## Ga2InCa2 (Cmmm)
r2SCAN meta-GGA results
elastic stiffness constant C11: 104 GPa
elastic stiffness constant C12: 29.4 GPa
elastic stiffness constant C13: 33.5 GPa
elastic stiffness constant C22: 66.9 GPa
elastic stiffness constant C23: 31.7 GPa
elastic stiffness constant C33: 40.9 GPa

## lanthanum titanium trioxide (R-3c)
r2SCAN+U results
elastic stiffness constant C11: 316 GPa
elastic stiffness constant C12: 153 GPa
elastic stiffness constant C13: 106 GPa
elastic stiffness constant C33: 262 GPa
elastic stiffness constant C44: 49.1 GPa
elastic stiffness constant C14: 1.1 GPa

## Al2Au5Ag (Immm)
r2SCAN meta-GGA results
elastic stiffness constant C44: 35.6 GPa
elastic stiffness constant C55: 20.6 GPa
elastic stiffness constant C66: 27.7 GPa

## In2MnBiS6 (P21/m)
r2SCAN+rVV10 results
elastic stiffness constant C11: 52.0 GPa
elastic stiffness constant C12: 17.4 GPa
elastic stiffness constant C13: 21.1 GPa
elastic stiffness constant C22: 83.5 GPa
elastic stiffness constant C23: 26.1 GPa
elastic stiffness constant C33: 71.9 GPa